Simulation summary

- YAl3N4 (No. 29): r2SCAN D_calc 4.01 g/cc, decomposition energy (negative if stable) 49 meV/atom, cohesive energy 5.92 eV atom⁻¹